Simulation summary

Within DFT (PBEsol), SbGaO3 (Pm-3m) (remark: doubtful: two programs disagree under PBEsol) is found to have a hole effective mass mh* harmonically averaged over directions of 1.566 mₑ.
Ni2Co3Y (P6/mmm) (↑↑↓) was studied in DFT (r2SCAN) (remark: doubtful), where its total energy relative to the calculation initialised with parallel magnetic moments equals 218.5 meV per Co atom.
Within optB88-vdW, SnIn2Zr5 (I4/mmm) is found to have an electronic DOS in a window of about ±0.2 eV centered on the Fermi energy of 0.885 states/eV per atom.
C18H4Cl4Sb4S4 (P-1) was studied in HSE06+D3 (remark: doubtful: it relaxed to a cell whose proportions differ from the given one's by over 8%), where its calculated minimum direct energy gap equals 1.647 eV.
Al2SiO5 (Pnnm) was studied in DFT (PBEsol) (remark: doubtful: the differences between the cells may be largely numerical noise or rounding), where its electron effective mass equals 0.44 mₑ.
Within rev-vdW-DF2, zirconium molybdate (P-3m1) (uniaxially strained by +2% along [1-100], zero transverse strain) is found to have a strain energy of 1.875 meV atom⁻¹ and a uniaxial stress (tension positive) of 2.256 GPa.
Mg3IrO6 (R-3) (-1% biaxial strain in the (0001) plane) was studied in MACE-MPA-0 (machine-learned potential), where its strain energy equals 1.399 meV atom⁻¹ and its mean in-plane stress σ∥ (positive = tensile) equals -2.009 GPa.
Within evGW0@r2SCAN, Mg2HgZn2Te5 (I-4m2) is found to have a calculated Eg of 2.19 eV.
Within DFT (PBEsol), RhHfP (Pnma) is found to have a volume per atom of 14.7 Å^3/atom.
Within DFT (PBEsol), CoPt7 (I4/mmm) (remark: not the ground state) is found to have a volume per atom of 14.6 Å^3/atom.
In3Al3P2As4 (P3m1) (+1.5% biaxial strain in the (0001) plane) was studied in hybrid DFT (HSE06), where its perpendicular strain ε⊥ along the (0001) normal equals -0.788 %.
MgGa2GeN4 (Pmm2) was studied in DFT (r2SCAN), where its total-energy difference E − E(ordered I-42m) equals 62.06 meV atom⁻¹.